Computed values

La3Ni7Cu2 (C2/m) was studied in r2SCAN+rVV10, where its average volume per atom equals 15 Å³ per atom.